orthorhombic ScGe2(010) grown on cubic Cu3TaS4(100) was studied in r2SCAN+rVV10, where its shortest distance across equals 2.31 Å. Within r²SCAN, TaY on ZrO2 (remark: a learned potential made the glass; this method failed a lab check: effective work function on HfO₂) is found to have an effective work function of 3.519 eV. hexagonal La(0001) grown on orthorhombic CaSO4(001) was studied in r2SCAN+rVV10, where its shortest distance across equals 2.70 Å and its interface dipole equals 1.01 eV. cubic CoSi(110) grown on cubic InP(110) was studied in r2SCAN+rVV10 (remark: this method failed a lab check: work of separation), where its work of separation equals 1.49 J/m². a film of α-FeSi2 on Si(110), with interfacial Te was studied in r²SCAN, where its interface energy equals 1.51 J/m². Within r2SCAN+rVV10, cubic Cs2SnCl6(110) grown on orthorhombic GdAlO3(100) is found to have a work of separation of 0.54 J/m², a shortest distance across of 2.66 Å and an interface dipole of -0.62 eV. AlLu on amorphous SiO2 was studied in r2SCAN with HSE06 band edges (remark: a learned potential made the glass; doubtful), where its hole barrier equals 5.802 eV. Al(001) on LaInO3(001) (orthorhombic perovskite structure) was studied in r2SCAN+rVV10 with HSE06 band edges, where its electron barrier equals 0.83 eV. Within r2SCAN+rVV10, tetragonal AgGaS2(110) grown on orthorhombic SrCaGe(001) is found to have a work of separation of 1.32 J/m², a shortest distance across of 2.50 Å and an interface dipole of 2.92 eV. Within r2SCAN+rVV10 with HSE06 band edges, a bilayer with WSi2N4 on top of SnSb2Te4 (remark: this method failed a lab check: barrier for holes) is found to have a hole barrier from the lower sheet into the upper of 0.749 eV. rhombohedral BaTiO3(11-20) grown on cubic SrS(100) was studied in r2SCAN+rVV10, where its work of separation equals 0.53 J/m², its shortest distance across equals 2.46 Å and its interface dipole equals 0.47 eV. tetragonal Hf2Si(211) grown on bcc W(110) was studied in r2SCAN+rVV10, where its work of separation equals 5.11 J/m², its shortest distance across equals 2.47 Å and its contact potential equals -0.74 eV. Within HSE06 + spin-orbit coupling, the junction between InAlAs (68.75% In) and InGaAs (93.75% In), pseudomorphic on InP(001) is found to have an electron barrier from the first layer into the second of -0.433 eV, a hole barrier from the first layer into the second of -0.225 eV, a computed first layer's gap of 1.003 eV and a computed second layer's gap of 0.346 eV. 2L-NbSe2Br2 (SG 12) was studied in r2SCAN+rVV10 (remark: this method failed a lab check: work of separation), where its work of separation equals 0.234 J/m². Within r2SCAN+rVV10 with HSE06 band edges, a β-SiB3(110)/6H SiC(10-10) heterostructure is found to have a valence offset (film less substrate) of 0.06 eV and a conduction offset (film less substrate) of -0.67 eV. a cubic InAs(111)A/trigonal MgBe2N2(0001) heterostructure was studied in r2SCAN+rVV10 with HSE06 band edges, where its valence offset (film less substrate) equals 1.44 eV and its conduction offset (film less substrate) equals -3.70 eV. Within r²SCAN, a film of Li on Ge(001) is found to have an interface energy of -1.17 J/m². Within r2SCAN with HSE06 band edges, a film of LaCu2 on InP(110) (remark: this method failed its lab check) is found to have an electron barrier of 0.21 eV and a hole barrier of 1.12 eV. Within r2SCAN+rVV10, orthorhombic ScGe(010) grown on tetragonal Ta2Si(211) is found to have a work of separation of 2.92 J/m², a shortest distance across of 2.57 Å and a contact potential of -1.65 eV. Within r2SCAN+rVV10 with HSE06 band edges, monoclinic Nb2Se3(10-1)/half-Heusler TaRuSb(110) (remark: this method failed a lab check: a barrier's change between two metals on one substrate) is found to have an electron barrier of 0.73 eV and a hole barrier of 0.52 eV. bcc Li(110) grown on hexagonal BaAgP(10-10) was studied in r2SCAN+rVV10 (remark: this method failed a lab check: work of separation), where its work of separation equals 1.12 J/m². Within r2SCAN+rVV10, cubic PtP2(110) grown on cubic ScPdSb(110) is found to have a work of separation of 2.03 J/m², a shortest distance across of 2.27 Å and an interface dipole of 0.99 eV. the Sn0.6Al0.4O1.8/GaN interface was studied in r²SCAN (remark: a learned potential made the glass), where its insulator density equals 5.011 g/cm³ and its insulator's optical permittivity equals 3.485. Cmcm InI(010) on Pa-3 MgTe2(110) was studied in r2SCAN+rVV10, where its work of separation equals 0.38 J/m², its shortest distance across equals 2.72 Å and its interface dipole equals -0.61 eV. Within r2SCAN+rVV10 with HSE06 band edges, tetragonal NbAs(001)/SiO2(001) (I-42d) (remark: this method failed a lab check: a barrier's change between two metals on one substrate) is found to have an electron barrier of 3.18 eV and a hole barrier of 4.65 eV. cubic TaC(100)/anti-Ruddlesden–Popper Ca4Bi2O(001) was studied in r2SCAN+rVV10 with HSE06 band edges (remark: this method failed a lab check: a barrier's change between two metals on one substrate), where its electron barrier equals 0.68 eV and its hole barrier equals 0.24 eV. Within r2SCAN with HSE06 band edges, Pt3Zn on AlGaN2(0001) (remark: this method failed its lab check) is found to have an electron barrier of 2.30 eV and a hole barrier of 1.89 eV. cubic YbHg(110) grown on tetragonal AlInP2(100) [zincblende (110)] was studied in r2SCAN+rVV10 (remark: this method failed a lab check: work of separation), where its work of separation equals 1.56 J/m². Within r2SCAN+rVV10 with HSE06 band edges, a cubic Cs2PbCl6(100)/tetragonal KAlF4(001) heterostructure is found to have a valence offset (film less substrate) of 1.74 eV and a conduction offset (film less substrate) of -5.54 eV. Within r2SCAN+rVV10 with HSE06 band edges, a rock-salt KH(100)/cubic ZnSe(100) heterostructure is found to have a valence offset (film less substrate) of -1.16 eV and a conduction offset (film less substrate) of 1.00 eV. Within r2SCAN+rVV10, cubic MgAg(110) grown on trigonal PtSe2(0001) is found to have a work of separation of 1.00 J/m², a shortest distance across of 2.62 Å and a contact potential of -0.75 eV. Within r²SCAN, a film of YH2 on α-Ga2O3(11-20) is found to have an interface energy of -4.95 J/m².